CaPtP (#198)
functional: PET-OMat-S (machine-learned potential)
frequency of the lowest Γ-point optical mode (negative values denote imaginary frequencies): 60.89 1/cm

Na3Sr3Sb2Bi (P-62m)
functional: PET-OMat-S (machine-learned potential)
frequency of the lowest Γ-point optical mode (negative values denote imaginary frequencies): 54.66 1/cm

CaZnAsCl (#166)
functional: DFT (LDA)
frequency of the lowest Γ-point optical mode (negative values denote imaginary frequencies): 47.80 1/cm

LaCrAs2 (#166)
functional: DFT-PBEsol
frequency of the lowest Γ-point optical mode (negative values denote imaginary frequencies): 127.8 1/cm